Calculated properties

1. PdAg2ZnAl4 [Amm2], +1.6% biaxial strain in the (010) plane: WC density of states within about 0.2 eV of the Fermi energy 0.272 states/eV per atom, average in-plane stress (tensile positive) 2.361 GPa
2. ZnAu [P63/mmc]: PBE density of states within about 0.2 eV of the Fermi energy 0.252 states/eV per atom
3. V2Te3 [R-3], -2% biaxial strain in the (0001) plane: LDA density of states within about 0.2 eV of the Fermi energy 1.212 states/eV per atom, spin polarization P close to the Fermi level 68.35 %, largest on-site spin moment 1.778 μ_B
4. cobalt ditelluride, nanosheet, +2% biaxial strain in its plane: revPBE density of states within about 0.2 eV of the Fermi energy 0.849 states/eV per atom
5. CdZrO3 [Pm-3m], on the lattice of CaZrO3: PBEsol density of states within about 0.2 eV of the Fermi energy 0.238 states/eV per atom
6. CaBAs [C2/m]: r2SCAN density of states within about 0.2 eV of the Fermi energy 0.706 states/eV per atom
7. Al2CuNi2 [I4/mmm]: PBEsol (remark: doubtful) density of states within about 0.2 eV of the Fermi energy 0.413 states/eV per atom
8. ReWO6, nanosheet: PBEsol (remark: doubtful) density of states within about 0.2 eV of the Fermi energy 0.270 states/eV per atom
9. silicon carbide [P-6m2]: PBE density of states within about 0.2 eV of the Fermi energy 0.292 states/eV per atom, mean Fermi speed 10.75 10⁵ m/s, relative energy vs. the wurtzite polymorph 1296 meV atom⁻¹
10. hafnium silicon telluride, nanosheet, +0.5% biaxial strain in its plane: r2SCAN (remark: doubtful) density of states within about 0.2 eV of the Fermi energy 0.283 states/eV per atom
11. TiWRu2 [P4/mmm], -4.5% biaxial strain in the (001) plane, other dimensions held: PBE density of states within about 0.2 eV of the Fermi energy 0.652 states/eV per atom, mean Fermi speed 5.220 10⁵ m/s, elastic strain energy 123.0 meV atom⁻¹, average in-plane stress (tensile positive) -32.33 GPa
12. CoFe6 [C2/m], -0.5% uniaxial strain along [001]: PBE density of states within about 0.2 eV of the Fermi energy 0.751 states/eV per atom, spin polarization P close to the Fermi level 23.17 %, largest on-site spin moment 2.465 μ_B, elastic strain energy 0.235 meV atom⁻¹, uniaxial stress (tension positive) -1.262 GPa
13. AlTaW2Mo4 [R-3m]: PBEsol density of states within about 0.2 eV of the Fermi energy 0.710 states/eV per atom
14. theta-CuGa2 [P4/mmm], -1.5% biaxial strain in the (001) plane: r2SCAN density of states within about 0.2 eV of the Fermi energy 0.238 states/eV per atom, mean Fermi speed 11.38 10⁵ m/s, elastic strain energy 3.915 meV atom⁻¹, average in-plane stress (tensile positive) -2.705 GPa
15. NiPdGe2 [P21/m]: PBE density of states within about 0.2 eV of the Fermi energy 0.369 states/eV per atom
16. BiAuSe2 [P3m1]: BLYP (remark: doubtful: it relaxed to a cell whose proportions differ from the given one's by over 8%) density of states within about 0.2 eV of the Fermi energy 0.279 states/eV per atom, mean Fermi speed 2.079 10⁵ m/s
17. Ni2NBr [P3m1]: PW91 density of states within about 0.2 eV of the Fermi energy 1.054 states/eV per atom
18. La2Ga2P2SbAs [Pmm2]: PBE density of states within about 0.2 eV of the Fermi energy 0.244 states/eV per atom
19. TiSeTe [P-6m2]: LDA density of states within about 0.2 eV of the Fermi energy 0.613 states/eV per atom
20. Ni4Hg3Sn3 [P2/m]: LDA density of states within about 0.2 eV of the Fermi energy 0.440 states/eV per atom
21. NbTaAsP [Imm2], -2.4% biaxial strain in the (010) plane: optB86b-vdW density of states within about 0.2 eV of the Fermi energy 0.165 states/eV per atom, mean Fermi speed 3.692 10⁵ m/s, elastic strain energy 16.71 meV atom⁻¹, average in-plane stress (tensile positive) -6.845 GPa
22. CuZnO2 [P3m1], at 12 GPa: r2SCAN+rVV10 density of states within about 0.2 eV of the Fermi energy 0.580 states/eV per atom, mean Fermi speed 2.427 10⁵ m/s
23. Heusler Co2FeGe [Fm-3m]: LDA (remark: doubtful) density of states within about 0.2 eV of the Fermi energy 1.189 states/eV per atom, spin polarization P close to the Fermi level -63.77 %
24. beta-tin-type indium antimonide, +0.8% biaxial strain in the (001) plane: r2SCAN density of states within about 0.2 eV of the Fermi energy 0.395 states/eV per atom, mean Fermi speed 12.37 10⁵ m/s, average in-plane stress (tensile positive) 0.991 GPa
25. NiPdSi2 [Pmc21], -1.6% uniaxial strain along [100]: PBE density of states within about 0.2 eV of the Fermi energy 0.284 states/eV per atom
26. InBSb2 [P3m1]: SCAN density of states within about 0.2 eV of the Fermi energy 0.225 states/eV per atom, mean Fermi speed 4.627 10⁵ m/s
27. Ru2B3 [P63/mmc], -1% biaxial strain in the (0001) plane: LDA density of states within about 0.2 eV of the Fermi energy 0.206 states/eV per atom, elastic strain energy 3.938 meV atom⁻¹, average in-plane stress (tensile positive) -6.940 GPa
28. Cd3Pd [Pm-3m]: PBEsol (remark: doubtful) density of states within about 0.2 eV of the Fermi energy 0.306 states/eV per atom
29. ZrHf2C2N [P-3m1]: PBEsol density of states within about 0.2 eV of the Fermi energy 0.165 states/eV per atom, isotropically averaged Drude plasma energy 5.294 eV, basal-plane Drude plasma energy ħω_p 5.773 eV, bare c-axis plasma frequency ωp,c 4.173 eV, ⟨ρλ⟩ (orientational average) 15.67 10⁻¹⁶ Ω m², ab-plane ρ × λ 13.20 10⁻¹⁶ Ω m²
30. Mn2Cu3Ni3 [P4mm]: LDA density of states within about 0.2 eV of the Fermi energy 0.385 states/eV per atom, spin polarization P close to the Fermi level 13.61 %, largest on-site spin moment 3.353 μ_B
31. beta-titanium, at 2 GPa: PBEsol density of states within about 0.2 eV of the Fermi energy 2.097 states/eV per atom, mean Fermi speed 3.147 10⁵ m/s, elastic stiffness constant C11 107.5 GPa, elastic stiffness constant C12 126.2 GPa, elastic stiffness constant C44 39.81 GPa
32. NiPt2Fe2 [I4mm]: LDA density of states within about 0.2 eV of the Fermi energy 1.107 states/eV per atom, spin polarization P close to the Fermi level -20.67 %, largest on-site spin moment 2.648 μ_B